First-principles data

Calculations on the reaction O-H* + SiMe2(nBu)(NMe2) → O-SiMe2(nBu)* + HNMe2 (SiMe2(nBu)(NMe2) = butyl(dimethylamino)dimethylsilane) on amorphous SiO2 surface with an OH density of 4.1 nm⁻² (A = 1.45 nm² per cell) with ωB97M-V//r2SCAN+rVV10 (remark: not checked against measurements; one patch of a glass that a learned potential made; the slab has a lower form) yield an energy of the separated products relative to the separated reactants of -1.23 eV.
With optB88-vdW//rev-vdW-DF2, we obtain for the decomposition of SiClF3* into SiClF2* and F* over Ni/Si-terminated NiSi(010) (lattice constants ordered b < a < c) (remark: not checked against measurements) a ΔEr (each adsorbed species calculated separately) of -0.82 eV.
With rev-vdW-DF2//r2SCAN+rVV10, we obtain for the reaction MoCp2H2 → MoH(C5H5)2* + H* (MoCp2H2 = bis(cyclopentadienyl)dihydridomolybdenum) on clean Cu(111) (A = 0.88 nm² per cell) (remark: not checked against measurements) a ΔEr for forming the adsorbed products from the non-interacting reactants of -0.66 eV.
With r2SCAN+rVV10//rev-vdW-DF2, we obtain for the surface reaction CO2* → CO* + O* on the Ni-terminated δ-Ni2Si(100) surface (axes b < a < c) (remark: not checked against measurements) a ΔEr (each adsorbed species calculated separately) of -0.96 eV.
Calculations on CH2CH(ads) → C2H2(ads) + H(ads) on the Mo(111) surface with RPBE//rev-vdW-DF2 (remark: not checked against measurements) yield a ΔEr (each adsorbed species calculated separately) of -0.54 eV.
Calculations on CHCHO(ads) → C2H2(ads) + O(ads) on the Rh(211) surface with rev-vdW-DF2 (remark: not checked against measurements) yield a ΔEr (each adsorbed species calculated separately) of -0.53 eV.
Calculations on the reaction Al(N(CH3)2)3* + ScBr3* → Al(N(CH3)2)3Br* + ScBr2* on Al/Sc-terminated Al3Sc(111) with RPBE//rev-vdW-DF2 (remark: this method puts whole depositions too far uphill) yield a ΔEr (each adsorbed species calculated separately) of 1.09 eV.
Calculations on the elementary step CH3OH* → CH3O* + H* on the N-terminated (10-11) surface of ε-phase TaN with RPBE//rev-vdW-DF2 (remark: not checked against measurements) yield a ΔEr (each adsorbed species calculated separately) of -1.53 eV.
Calculations on CH3CH2CH2* → CH3CHCH2* + H* on the Al-terminated θ-CuAl2(001) surface with optB88-vdW//rev-vdW-DF2 (remark: not checked against measurements) yield a ΔEr (each adsorbed species calculated separately) of 0.17 eV.
With rev-vdW-DF2//r2SCAN+rVV10, we obtain for the reaction AlMe2(OiPr) → AlC4H10O* + CH3* (AlMe2(OiPr) = isopropoxodimethylaluminium) at a full inhibitor layer of (dimethylamino)trimethylsilane (bound by SiMe3(NMe2) → SiC5H14N* + ½ H2; 2.0 per nm²), less one molecule per cell, on bare W(110) (1.48 nm² cell) (remark: not checked against measurements) a ΔEr for forming the adsorbed products from the non-interacting reactants of -2.62 eV.
Calculations on the reaction RuCp2 → C10H9Ru* + H* (by C-H scission, with the H going to the surface's N; RuCp2 = bis(cyclopentadienyl)ruthenium) on bare TiN(100) surface (A = 1.16 nm² per cell) with r2SCAN+rVV10 (remark: not checked against measurements) yield a ΔEr for forming the adsorbed products from the non-interacting reactants of -0.08 eV.
Calculations on the etch step *NbOF2 + *F → NbOF3(g) (the Nb is an adatom, and takes F from the terrace) on Nb(110) bearing 3.3 terrace F per nm² (surface area of 1.23 nm² per cell) with r2SCAN+rVV10 (remark: not checked against measurements; its electronic state is in doubt) yield a reaction energy to the separated products of 3.91 eV, a ΔE_rxn before desorption of the products of 0.44 eV, a desorption energy of the volatile product of 3.47 eV and an E(adsorbed product, lowest form found) − E(reactant state) of 0.21 eV.
Calculations on conversion of the ring species cyclo[CCCH2CHCHCHCHCH]* to cyclo[CCCH2CCHCHCHCH]* with release of H* onto Al/Ir-terminated IrAl(110) with RPBE//rev-vdW-DF2 (remark: not checked against measurements) yield a ΔEr (each adsorbed species calculated separately) of 0.74 eV.
With rev-vdW-DF2//r2SCAN+rVV10, we obtain for the reaction Ru(PhEt)(Et-chd·H)* + H2 → RuH(PhEt)* + Et-chd·H2 on Cu2O(100) with 5.6 bridging OH per nm² (a model of copper's native oxide), carrying the product of O-H* + Ru(PhEt)(Et-chd) → O-Ru(PhEt)(Et-chd·H)* (1.43 nm² cell) (remark: not checked against measurements; the gaseous product is hardly bound there; the path was followed in a higher electronic state) a ΔEr for forming the adsorbed products from the non-interacting reactants of 0.23 eV.
With r2SCAN+rVV10//rev-vdW-DF2, we obtain for the reaction Me-amd* → CH3NC(CH3)NCH2* + H* on Al/Rh-terminated RhAl(110) (Me-amd: N,N'-dimethylacetamidinate) (remark: not checked against measurements) a ΔEr (each adsorbed species calculated separately) of -0.16 eV.
Calculations on *AlH2 → *AlH + *H on Al3Ti(110) (Al-terminated) with rev-vdW-DF2 (remark: this method puts whole depositions too far uphill) yield a ΔEr (each adsorbed species calculated separately) of 0.04 eV.
With HSE06-D3(BJ)//r2SCAN+rVV10, we obtain for the reaction [C4H9S]* + Hf(NMe2)4 → NMe2* + [C4H9S]Hf(NMe2)3 (Hf(NMe2)4 = tetrakis(dimethylamido)hafnium) at a full inhibitor layer of butanethiol (bound by BuSH + OH* → C4H9S* + H2O; 3.3 per nm²), less one molecule per cell, on amorphous HfO2 surface with an OH density of 6.7 nm⁻² (A = 1.19 nm² per cell) (remark: not checked against measurements; in the adsorbed product the ligand only bridges to the surface; one patch of a glass that a learned potential made) a ΔEr for forming the adsorbed products from the non-interacting reactants of -1.25 eV.
With rev-vdW-DF2, we obtain for the reaction CH3C(O)NCH* → CH3C(O)NC* + H* on Ru(10-15) (remark: not checked against measurements) a ΔEr (each adsorbed species calculated separately) of -0.47 eV.
Calculations on the surface reaction NH2* + O* ⟶ NH* + OH* on the Al/Co-terminated CoAl(110) slab with RPBE//rev-vdW-DF2 (remark: not checked against measurements) yield a ΔEr (each adsorbed species calculated separately) of 0.15 eV.
Calculations on the surface reaction cyclo[C(CH2CH3)(SiH2)CHCHCHCH]* → cyclo[C(CH2CH3)(SiH)CHCHCHCH]* + H* on a CsCl-type RuSi(110) surface terminated by both Ru and Si with optB88-vdW//rev-vdW-DF2 (remark: not checked against measurements) yield a ΔEr (each adsorbed species calculated separately) of 0.20 eV.
Calculations on the reaction Si-CH3 + H2O → Si-OH + CH4 of one molecule with one Si-CH3 bond in OSG network (SiCOH) of composition Si27C18O45H54 with 1.5 silicon atoms per CH3 group (scissile bond of 1.83 Å chosen to give a low-energy transition structure, attacked Si center bearing 3 O and 1 C, departing C bearing 3 H and 1 Si, angled 110°, 111° and 113° from that bond) with r2SCAN+rVV10 (remark: this method missed its lab check on reaction energies; the glass is a bond-switching model) yield a final-state energy relative to the free reactant molecule and pristine glass (by-product in the gas phase, negative if exoergic) of -1.33 eV.
With r2SCAN+rVV10//rev-vdW-DF2, we obtain for the bond scission of adsorbed Al(CH3)2Cl that gives Al(CH3)Cl* and CH3* on the Al-terminated (110) surface of Al3Ta (remark: this method puts whole depositions too far uphill) a ΔEr (each adsorbed species calculated separately) of 0.37 eV.
Calculations on the reaction Si2H6* + I* → SiH3SiH2* + HI* on Si-terminated ZrSi2(021) (axes c < a < b) with optB88-vdW//rev-vdW-DF2 (remark: not checked against measurements; a pose with a barely broken bond is lower) yield a ΔEr (each adsorbed species calculated separately) of 0.63 eV.
With RPBE//rev-vdW-DF2, we obtain for CH2C(ads) → CHC(ads) + H(ads) on the Ir(111) surface (remark: not checked against measurements) a ΔEr (each adsorbed species calculated separately) of 0.75 eV.
With RPBE//r2SCAN+rVV10, we obtain for the reaction H* + H* → H2(g) (recombinative desorption) at the two atoms of one dimer (Si-H and Ge-H) on otherwise clean Si0.75Ge0.25(001)-2×1, strained to the lattice of Si (−1.0%) (2.36 nm² cell) (remark: not checked against measurements; one random arrangement of the alloy; other bonds change too; the surface rearranged as it relaxed) a reaction energy to the separated products of 1.10 eV, an energy of reaction to the adsorbed products (desorption not included) of 1.13 eV and a desorption energy of the gas-phase product of -0.03 eV.
With r2SCAN+rVV10, we obtain for the reaction Ge2H6 → GeH2(GeH3)* + H* on bare Ge(100), with buckled dimers (p(2×2)) (1.28 nm² cell) (remark: not checked against measurements) a ΔEr for forming the adsorbed products from the non-interacting reactants of -1.72 eV.
Calculations on *SiBrCl2 → *SiBrCl + *Cl on NbSi2(10-12) (Si-terminated) with optB88-vdW//rev-vdW-DF2 (remark: not checked against measurements) yield a ΔEr (each adsorbed species calculated separately) of -0.25 eV.
With rev-vdW-DF2//r2SCAN+rVV10, we obtain for the etch step (*O)2(*SiF)SiF + F(g) → (*O)(*SiF)SiF2 + *O• (F• breaking the Si-O back bond, from the Si side; O inserted in two of its back bonds) on Si(100)-(2×1), with one F on each dimer atom (1.18 nm² cell) (remark: not checked against measurements; other bonds change too) a reaction energy from the separated reactants to the product of -4.61 eV.
With optB88-vdW//rev-vdW-DF2, we obtain for the decomposition NH* → H* + N* on the Si-terminated RhSi(011) slab (MnP prototype, axes b < a < c) (remark: not checked against measurements) a ΔEr (each adsorbed species calculated separately) of 0.54 eV.
With rev-vdW-DF2//r2SCAN+rVV10, we obtain for the reaction O-H* + MoCl5 → O-MoCl4* + HCl at a full inhibitor layer of hexanethiol (bound by HexSH + OH* → C6H13S* + H2O; 4.5 per nm²) on amorphous Al2O3 surface with an OH density of 7.2 nm⁻² (A = 1.11 nm² per cell) (remark: not checked against measurements; one patch of a glass that a learned potential made; the slab has a lower form) an energy of the separated products relative to the separated reactants of 0.51 eV.
Calculations on the decomposition of the PH adsorbate to H and P adatoms on cobalt (0001) with r2SCAN+rVV10//rev-vdW-DF2 (remark: not checked against measurements) yield a ΔEr (each adsorbed species calculated separately) of -0.50 eV.
With PBE0-D3(BJ) on r2SCAN+rVV10 geometries, we obtain for the reaction Si-C + H2O → Si-OH + H-C of one molecule with one Si-C bond in Si40O40N18C10H14 model of amorphous SiOCN with 11 at.% hydrogen (scissile bond of 1.98 Å chosen to give a low-energy transition structure, attacked Si center bearing 3 O and 1 C, departing C bearing 2 H and 2 Si, angled 101°, 102° and 140° from that bond) (remark: the same calculation in r2SCAN+rVV10 missed its lab check on reaction energies; the glass is a bond-switching model) a net reaction energy E_rxn (reference: molecule in vacuum and empty glass matrix, negative values favorable) of -3.19 eV.